Calculated properties

Mo thermal ALD on Mo(110) with MoO2Cl2 as the precursor and CH3OH as the co-reactant (doses: 10 Pa for 2 s then 100 Pa for 10 s, with 5 s purges) was studied in a mean-field microkinetic model on r2SCAN+rVV10//rev-vdW-DF2 (worse than guessing on published processes) (remark: this model missed its lab check; saturation is unsure, as dense layers rebuild the surface; no growth of Mo, with solid MoO2 favoured; that may be false, as this functional puts deposition too far uphill), where its net Mo deposition per ALD cycle at 300 °C equals 0.00 atoms/nm² and its net Mo deposition per ALD cycle at 400 °C equals 0.00 atoms/nm².